Within PBE, Al1 As3 Ga1 In3 N2 (Cm) is found to have a density of 5.545 g/cm³, a mean distance to the nearest neighbour of 2.213 Å, a lattice constant a of 20.29 Å, a lattice constant b of 3.886 Å, a lattice constant c of 5.465 Å and a β of the conventional cell of 105.3 °.

The (11-20) surface of MgZn4Te5 (R3m) (8.7 Å film) was studied in WC, where its ionization potential equals 5.38 eV.

Tantalum on the zirconium site (TaZr) in D023 zirconium trialuminide (25% Ta substitution) was studied in PBEsol, where its lattice constant a equals 3.958 Å, its lattice constant c equals 17.02 Å, its mean distance from the doped site to its 12 nearest neighbours equals 2.854 Å and its change in volume per atom equals -2.367 %.

Within LDA, a freestanding sheet of Ga1 In1 Se2 (R3m) (1-layer slab) (remark: doubtful) is found to have an ionization potential of 6.06 eV.

Within HSE06@PBE, a (001)-oriented surface of Ge1 O4 Sn1 (P2₁/c) (film thickness 7.4 Å) is found to have a computed smallest direct gap of 2.330 eV.

Within r2SCAN, the (11-20) surface of ScZn2Te3H (P-6m2) (9.7 Å film) (remark: doubtful: it includes the strain energy of another functional's geometry) is found to have a surface energy of 0.10 J/m².

Within PBE, iron on the aluminum site (FeAl) (site 1 of 3) in Al6 Zn1 (R3̄m) (1/24 substitution) is found to have a density of states within about 0.4 eV of the Fermi level of 0.421 states/eV per atom, a spin polarisation near the Fermi level of -9.49 %, a net spin moment of the cell of 1.656 μB and a largest spin moment on one atom of 1.779 μB.

Within LDA, a (010)-oriented surface of Ge1 N4 Si2 (P2₁/m) (film thickness 7.4 Å) is found to have a mean distance to the nearest neighbour of 1.703 Å, a distance between the film's outermost nuclei of 6.489 Å and a shortest distance between two atoms of 1.605 Å.

Within PBE+D3(BJ), chlorine on the sulfur site (ClS) (site 1 of 2) in 3R-tungsten disulfide (1/32 substitution) is found to have a lattice constant a of 3.154 Å, a lattice constant c of 18.18 Å, a mean distance from the doped site to its 3 nearest neighbours of 2.505 Å and a change in volume per atom of 0.056 %.

Within PBE, a (112̄0)-oriented surface of Al1 Ru1 W1 (P3m1) (film thickness 7.1 Å) is found to have a work function of 4.22 eV.

C1 Cs1 N1 O1 (Pnma) was studied in PBEsol, where its lattice constant a equals 7.787 Å, its lattice constant b equals 6.421 Å, its lattice constant c equals 7.479 Å, its density equals 3.107 g/cm³, its mean distance to the nearest neighbour equals 1.677 Å and its shortest distance between two atoms equals 1.200 Å.

Within PET-MAD-S 1.6 (machine-learned potential), a (112̄0)-oriented surface of Ir1 Ru1 (P6̄m2) (film thickness 5.4 Å) is found to have a surface energy of 3.41 J/m².